Simulation summary

formula & space group & theory & remark & result \\
\hline
monoclinic Sr$_{2}$ZrCl$_{8}$ & C2/c, #15 & r2SCAN+rVV10 & - & theoretical least direct gap 3.72 eV \\
Cu3GaHfSe4 & P-43m & HSE06 & - & theoretical band gap 2.10 eV \\
LaPdO3 & R-3c & r2SCAN & the magnetic order is undecided & magnetic moment 0.05 μB per atom \\
monoclinic KNaFeO$_{3}$ & C2/c, #15 & r2SCAN+U & - & density 3.40 g/cm³; energy above competing phases -16 meV/atom \\